formula & symmetry & case & functional & remark & result \\
\hline
AlCrO2Cl2 & No. 25 & N-for-O substitution (site 2 of 2), 12.5% N doping & optB86b-vdW+U & - & net magnetic moment of the simulation cell (spin only) 11 μB; largest atomic spin magnetic moment 2.938 μB \\
molybdenum diselenide (MoSe2) & - & P-for-Se substitution in a sheet, 12.5% P doping & PW91 & doubtful & net magnetic moment of the simulation cell (spin only) 0.118 μB; largest atomic spin magnetic moment 0.017 μB \\
α-silicon nitride & - & neutral interstitial N, supercell of 28 atoms & PBEsol+D3 & - & net magnetic moment of the simulation cell (spin only) 1 μB; largest atomic spin magnetic moment 0.444 μB \\
Cu3MnNi4 & No. 139 & Pd-for-Cu substitution (next to 4 Cu and 8 Ni), 16.7% Pd doping & r2SCAN & - & net magnetic moment of the simulation cell (spin only) 12.06 μB; largest atomic spin magnetic moment 3.763 μB \\
MnNa4N2S & No. 123 & neutral Na vacancy (10-fold site), supercell of 32 atoms & LDA & doubtful & net magnetic moment of the simulation cell (spin only) 0.000 μB \\
calcium nitride bromide (Ca2NBr) & No. 166 & neutral interstitial Br, biaxially strained by +2.25% in the (0001) plane (ordered-cell indices), supercell of 28 atoms & r2SCAN & - & net magnetic moment of the simulation cell (spin only) 1 μB; largest atomic spin magnetic moment 0.527 μB \\
ordered W0.75Mo0.25O3 & No. 75 & Nb-for-W substitution (site 1 of 3), on 1 of 6 sublattice sites & PBE & doubtful & net magnetic moment of the simulation cell (spin only) 0.000 μB; largest atomic spin magnetic moment 0.000 μB \\
calcite-type AlBO3 & R-3c & Ge substituting for B, 1 in 8 & PBEsol & - & net magnetic moment of the simulation cell (spin only) 1 μB; largest atomic spin magnetic moment 0.372 μB \\
PbSb2O3S3 & No. 8 & Sn-for-Sb substitution, on 1 of 6 sublattice sites & LAK & - & net magnetic moment of the simulation cell (spin only) 1 μB; largest atomic spin magnetic moment 0.302 μB \\
Zr2LaNaO6 & No. 44 & neutral Na-on-La antisite defect, supercell of 40 atoms & PBEsol & - & net magnetic moment of the simulation cell (spin only) 1.973 μB; largest atomic spin magnetic moment 0.179 μB \\
gallium phosphide (GaP) & - & neutral P vacancy, supercell of 32 atoms & TASK & doubtful & net magnetic moment of the simulation cell (spin only) 1 μB; largest atomic spin magnetic moment 0.079 μB \\
ordered Ge1.5Si1.5N4 & No. 6 & Al-for-Ge substitution (site 3 of 3), 8.33% Al doping & PBE & doubtful: the moment doesn't fit the electron count, so bands are partly filled on this k-mesh & net magnetic moment of the simulation cell (spin only) 0.648 μB; largest atomic spin magnetic moment 0.133 μB \\